Computed values

LDA predicts that SnWSe4 (P2/m) has an average DOS within approximately ±0.2 eV of the Fermi level of 0.387 states/eV per atom. LDA gives Ag2Te3 (Immm, #71) a heat of formation of 0.1 eV/atom.